formula & system & theory & remark & log10 of the reaction probability per collision (100 °C, high-pressure limit) & log10 of the reaction probability per collision (200 °C, high-pressure limit) & log10 of the reaction probability per collision (300 °C, high-pressure limit) & log10 of the reaction probability per collision (400 °C, high-pressure limit) \\
\hline
gas-phase reaction Hf(N(CH3)2)3Cp + cyclo[CH2SiH2CH2SiH2] → Hf(CH2SiH2CH2SiH2(cyclo[CHCHCHCHCH]))(N(CH3)2)3 & second reactant: a molecular model of a carbosilane ring of two Si; surface modeled: a low-k organosilicate & transition-state theory with Eckart tunneling on ωB97M-V//ωB97X-D3(BJ) & not checked against measurements; another of the model's groups binds in the highest saddle, which may lie too low & -34.3 & -28.4 & -24.5 & -21.8 \\